First-principles data

[DFT-PBEsol] Zn5SeTe4(100) surface (space group I-4), thickness t = 14.2 Å: E_vac − E_VBM = 5.26 eV
[DFT-PBE] La4MgZn3 (space group Im-3m): atomic volume = 27.7 Å³ per atom
[DFT (LDA)] In2TeS, sheet (remark: doubtful): electron affinity (EA) = 4.42 eV
[DFT-PBEsol] Sr2MgH6(10-10) surface (space group P-3m1), thickness t = 4.7 Å: electron affinity (EA) = 1.26 eV